First-principles data

DD-r2SCAN gives Pd_Si in α-quartz silicon dioxide (space group P3_221, #154) (net spin 0 μB at charge -2 and 1 μB at charge -3) (remark: a lower electronic state was found; an unsure charge correction; a lower state was found; such values missed their lab check) a relaxation energy (charge -2, from the geometry of charge -3) of 1.91 eV and a relaxation energy (charge -3, from the geometry of charge -2) of 1.89 eV.
r2SCAN meta-GGA gives Ta_i in monoclinic hafnia (space group P2_1/c, #14) (net spin 0 μB at charge +1 and 1 μB at charge 0) (remark: such values missed their lab check) a relaxation energy (charge +1, from the geometry of charge 0) of 0.75 eV, a Huang Rhys factor (charge +1, from the geometry of charge 0) of 28, an effective phonon energy (charge +1, along the +1/0 configuration coordinate) of 19 meV and an effective phonon energy (charge 0, along the +1/0 configuration coordinate) of 23 meV.
HSE06 hybrid DFT gives S_Si in 4H-silicon carbide (space group P6_3mc, #186) (on the quasi-cubic site of Si, net spin 1 μB at charge +1 and 0 μB at charge 0) (remark: the same atoms are lower as another defect; such values missed their lab check) a relaxation energy (charge +1, from the geometry of charge 0) of 0.44 eV, a Huang Rhys factor (charge +1, from the geometry of charge 0) of 6.8, an effective phonon energy (charge +1, along the +1/0 configuration coordinate) of 58 meV, a relaxation energy (charge 0, from the geometry of charge +1) of 0.43 eV, a Huang Rhys factor (charge 0, from the geometry of charge +1) of 6.4 and an effective phonon energy (charge 0, along the +1/0 configuration coordinate) of 59 meV.
DD-r2SCAN gives the Va_N-Si_Ga associate in gallium(III) nitride (GaN) (net spin 1 μB at charge +3 and 0 μB at charge +2, in a metastable form at charge +3) (remark: one charge is never the lowest (negative U); the pair isn't bound at some charges; such values missed their lab check) a relaxation energy (charge +3, from the geometry of charge +2) of 0.85 eV, a Huang Rhys factor (charge +3, from the geometry of charge +2) of 30, an effective phonon energy (charge +3, along the +3/+2 configuration coordinate) of 25 meV, a relaxation energy (charge +2, from the geometry of charge +3) of 0.96 eV, a Huang Rhys factor (charge +2, from the geometry of charge +3) of 30 and an effective phonon energy (charge +2, along the +3/+2 configuration coordinate) of 29 meV.
HSE06 hybrid DFT gives Mn_i in silicon (Si) (net spin 5 μB at charge +2 and 4 μB at charge +1) (remark: such values missed their lab check) a relaxation energy (charge +2, from the geometry of charge +1) of 0.08 eV, a Huang Rhys factor (charge +2, from the geometry of charge +1) of 3.0, an effective phonon energy (charge +2, along the +2/+1 configuration coordinate) of 28 meV, a relaxation energy (charge +1, from the geometry of charge +2) of 0.08 eV, a Huang Rhys factor (charge +1, from the geometry of charge +2) of 2.7 and an effective phonon energy (charge +1, along the +2/+1 configuration coordinate) of 28 meV.
HISS predicts that Si on N's site in β-Si3N4 (space group P63/m) (on the N site with 3 Si neighbours at a mean 1.73 Å, net spin 1 μB at charge +2 and 0 μB at charge +1) (remark: such values missed their lab check) has a relaxation energy (charge +2, from the geometry of charge +1) of 0.84 eV, a Huang Rhys factor (charge +2, from the geometry of charge +1) of 12, an effective phonon energy (charge +2, along the +2/+1 configuration coordinate) of 60 meV, a relaxation energy (charge +1, from the geometry of charge +2) of 1.01 eV, a Huang Rhys factor (charge +1, from the geometry of charge +2) of 13 and an effective phonon energy (charge +1, along the +2/+1 configuration coordinate) of 71 meV.